* tetragonal CuAl2 (No. 140), (100)-oriented surface, outer planes as cut: Al2/Al2/Cu2/Al2 at depths of 0.0/1.1/2.1/3.0 Å, axes: 6.0 × 6.0 × 4.9 Å: r²SCAN+rVV10//rev-vdW-DF2 (remark: not checked against measurements; in this method the crystal is unstable against its neighbouring phases) surface energy (at mid-range chemical potentials) 1.41 J/m²
* monoclinic (P21/c) Hf0.5Zr0.5O2 with Gd on 6.25% of the cation sites and compensating vacancies on 1.56% of the O sites, clamped to the polar phase's (001) plane at +3% biaxial strain, in its own lowest orientation, one quasi-random Hf15Zr15Gd2O63 cell: r²SCAN+rVV10 density 7.790 g/cm³, effective polar phonon frequency 334 cm-1
* pre-abstraction complex for RuCl2(CO)3 + SiH3 → RuCl(CO)3 + SiH3Cl (gas phase), doublet state: r²SCAN-D4//ωB97X-D3(BJ) (remark: not checked against measurements) enthalpy at 298 K relative to the separated reactants -84.2 kJ/mol
* amorphous In-Ga-Zn-O (In:Ga:Zn = 2:1:1), O atom (bonded to 2 In and 1 Zn; to 2 In, 1 Ga and 1 Zn without the defect; 3.82 Å from the defect) at interstitial H (charge +1; as a hydroxyl; nearest metals In at 2.5 Å, Ga at 2.7 Å, In at 2.7 Å, In at 2.8 Å and In at 3.1 Å): HSE06 on r²SCAN geometries (remark: such values missed their lab check; a learned potential made the glass) quadrupole coupling C_Q of ¹⁷O 4.83 MHz
* monoclinic Ga2O3 (No. 12), slip on (100) with slip vector [001], sheared between atomic layers spaced 1.82 Å, unit-cell edges in the order b < c < a: HSE06 on r²SCAN geometries (remark: not checked against measurements) unstable stacking fault energy (relaxed only along the normal) 1401 mJ/m²
* H2* dissociation into 2 H* on the Si-terminated (112) surface of tetragonal MoSi2: harmonic transition-state theory on optB88-vdW//rev-vdW-DF2 (remark: the same calculation in rev-vdW-DF2 missed its lab check on barriers) log10 of the forward rate constant in s⁻¹ (200 °C) 2.4, log10 of the forward rate constant in s⁻¹ (300 °C) 3.6, log10 of the forward rate constant in s⁻¹ (400 °C) 4.5, log10 of the backward rate constant in s⁻¹ (300 °C, per site at unit coverages) -1.6, log10 of the reaction probability per collision from the gas (300 °C) -7.7
* amorphous In-Ga-Zn-O (In:Ga:Zn = 1:3:6), Zn atom (bonded to 5 O; 3.74 Å from the defect) at an O vacancy holding two H (charge +2; as one H on metal and a hydroxyl; the missing O was bonded to 1 In, 1 Ga and 2 Zn; nearest metals Ga at 1.9 Å, Zn at 2.0 Å, Zn at 2.2 Å, In at 3.1 Å and Ga at 3.5 Å): r²SCAN (remark: such values missed their lab check; a learned potential made the glass) quadrupole coupling C_Q of ⁶⁷Zn 19.0 MHz, field-gradient asymmetry η 0.20
* surface-hydroxylated m-ZrO2(-111) (4.5 OH_br/nm²), surface O atom (bonded to 3 Zr, and to Hf of the adsorbate; 0.6 Å below the adsorbate-free surface's top heavy atom) beside reacted Hf(NEtMe)4 (turned into C12H33HfN4 (with H from the slab, on O and Zr)), at a coverage of 0.75/nm²: r²SCAN+rVV10 (remark: other products may be lower) shortest bond length O-Zr 2.14 Å, longest bond length O-Zr 2.71 Å, bond length O-Hf (to the adsorbate) 2.23 Å
* Si, antimony–gold defect pair (Sb_{Si}–Au_{Si}), spin-polarized, total moment 2 μB at charge state 0 and 1 μB at charge state -1: r²SCAN (remark: the spin is unsure; the carrier changes its orbital on the way; from an extrapolated curve; such barriers missed their lab check, and real ones can be far lower) classical capture barrier from the configuration-coordinate curves (electron capture at charge 0) 0.01 eV, classical capture barrier from the configuration-coordinate curves (hole capture at charge -1) 0.44 eV
* pristine Ir(111), surface Ir atom (bonded to 9 Ir, and to C of the adsorbate; 0.1 Å above the adsorbate-free surface's top heavy atom; one of 2 alike) beside intact adsorbed RuCp2, at a coverage of 0.98/nm²: PBEsol ΔSCF on r²SCAN+rVV10 geometries (remark: its lab check passed, but had no case like this; partly dissociated, with a bond stretched by over 18%; at best metastable, as a reacted form is lower) core-level Ir 4f7/2 binding energy (from the Fermi level, calibrated to one measured line) 60.53 eV, core-level Ir 4f7/2 binding-energy shift (relative to the substrate's own line) -0.28 eV
* amorphous In-Ga-Zn-O (In:Ga:Zn = 2:2:1), O atom (neighbours Ga at 1.88 Å (which has 5 O), In at 2.09 Å (5 O), In at 2.23 Å (6 O)), quenched structure 1, no defects, broadening of 1 eV, energy axis shifted so the ZnO peak matches experiment: r²SCAN with a full core hole (remark: not checked against measurements; a learned potential made the glass) peak cross-section of the O K-edge absorption (1st of 2 peaks) 0.91 Mb, peak cross-section of the O K-edge absorption (2nd of 2 peaks) 0.83 Mb
* amorphous WO3 with 4.1 OH per nm² (a model of tungsten's native oxide), reaction O-H* + butanal → O-(butanal·H)*, 1.46 nm² cell, gas at 10 Pa: transition-state theory on r²SCAN+rVV10 (remark: this method missed its lab check on sticking probabilities; one patch of a glass that a learned potential made; the product can fall back, so it assumes a further step that takes 1 s) log10 of the net rate per site in s⁻¹, ignoring competing reactions (150 °C) -7.1, log10 of the net rate per site in s⁻¹, ignoring competing reactions (250 °C) -8.5, log10 of the net rate per site in s⁻¹, ignoring competing reactions (350 °C) -9.5, log10 of the net rate per site in s⁻¹, ignoring competing reactions (450 °C) -10.2
* a shorted capacitor of polar (Pca21) Hf0.5Zr0.5O2 (001) between Mo-ended MoN(0001) electrodes, 8 cation planes thick, ordered alloy, NiAs-type MoN strained to fit the film, abrupt single-domain model, polarization counted from cubic fluorite, planes counted from the interface that the polarization points away from: r²SCAN+rVV10 (remark: not checked against measurements; the electrode is strained by up to 8.1%) mean cation Bader charge in cation plane 1 2.49 e, mean cation Bader charge in cation plane 2 2.67 e, mean cation Bader charge in cation plane 3 2.67 e, mean cation Bader charge in cation plane 4 2.67 e, mean cation Bader charge in cation plane 5 2.67 e, mean cation Bader charge in cation plane 6 2.67 e
* C11b WSi2(110) / one sheet of graphene / C11b WSi2(110) junction, stacking order bottom→top, 4:13:4 surface-cell matching, strains up to 1.2%, each layer's close-packed direction rotated by 16°, then 16°, relative to the one beneath, sheet aligned by its zigzag rows: r²SCAN + Landauer transport (remark: this method missed its lab check on sharp joins of pure metals; an idealized interface; sensitive to the cell, as the crystal has few channels; a lower structure may exist) specific resistance 31.0 fΩ m², mean electron reflection probability 80.5 %, Landauer conductance per area 0.02600 ×10¹⁵ S/m²
* gaseous Ti(NMe2)⁻, triplet, anion of: (dimethylamido)titanium: ωB97X-D3(BJ) Hirshfeld charge on the Ti atom -0.54 e, Hirshfeld charge on the dimethylamido ligand -0.46 e, Hirshfeld spin population on the Ti atom 1.96, Hirshfeld spin population on the dimethylamido ligand 0.04
* the (212) twin boundary in β-Sn: GGA-PBEsol (remark: the same calculation in r2SCAN missed its lab check; may depend on the cell's size; the boundary is a wide layer) grain boundary energy 0.277 J/m²